DFT results

formula & case & method & remark & result \\
\hline
gas-phase reaction TiCl3(NEt2) → TiCl2(NEt2) + Cl & - & CCSD(T)//PBE0-D3(BJ) & - & ΔH_diss(298 K) of the bond 410.5 kJ mol⁻¹ \\
wurtzite GaN & Si-Fe pair (SiGa–FeGa), charge +1, C1 symmetry, local vibrational mode: the highest of 7, mainly a stretch of N-Si & r2SCAN meta-GGA & may lie within the host's longitudinal optical band & harmonic wavenumber 783 cm^-1; harmonic LVM frequency ω with ³⁰Si instead of ²⁸Si as the defect Si atom 778 cm^-1; harmonic wavenumber after ¹⁴N → ¹⁵N isotope substitution at an N site 1.77 Å from the defect Si atom 766 cm^-1 \\